HISS predicts that three-coordinate N bonded to three C atoms in place of a dangling-bond Si near the boundary between SiO₂ and the ±(0001) faces of 4H-SiC (0.8 Å from the SiO₂/4H-SiC(0001) Si-face interface (interface 1), on the 4H-SiC side) (remark: one site in one model; the same calculation in HSE06 missed its lab check) has a transition level above valence band of 4H-SiC (+1/0) of 1.09 eV and a transition level above valence band of 4H-SiC (0/-1) of 3.58 eV.